First-principles data

otherwise H-saturated 4H-SiC(000-1), reaction H2(g) + Cl* → H* + HCl(g) (exchange with a surface group; the two bonds swap partners) at a surface C atom, with an H-terminated C neighbour, 0.98 nm² supercell by HSE06-D3(BJ)//r²SCAN+rVV10 (remark: not checked against measurements) → adsorption energy before reaction (negative if bound) -0.07 eV, reaction energy with both reactants and products at infinite separation -0.70 eV, E(adsorbed products) − E(separated reactants), before desorption -0.90 eV, desorption energy of the gaseous product 0.20 eV
the reaction CH3CH2CH* → CH3CH2C* + H* on Ni-terminated δ-Ni2Si(100) (axes b < a < c) by r²SCAN+rVV10//rev-vdW-DF2 (remark: not checked against measurements) → ΔE_r (each adsorbed species calculated separately) 0.03 eV
ceria (CeO2) (space group Fm-3m), germanium substituting for cerium by r²SCAN → germanium Bader net charge at a total defect charge of +4 2.46 e, germanium Bader net charge at a total defect charge of +3 2.47 e, germanium Bader net charge at a total defect charge of +2 2.47 e, germanium Bader net charge at a total defect charge of 0 2.42 e
the reaction Nb(CH3)3* → Nb(CH3)2* + CH3* on Si-terminated NbSi2(10-12) by harmonic transition-state theory on rev-vdW-DF2 (remark: this method missed its lab check on barriers; the surface itself rearranges; an earlier saddle may be higher; only an estimate, as no saddle converged) → log10(k_1/s⁻¹), forward step, T = 200 °C 11.1, log10(k_1/s⁻¹), forward step, T = 300 °C 11.5, log10(k_1/s⁻¹), forward step, T = 400 °C 11.8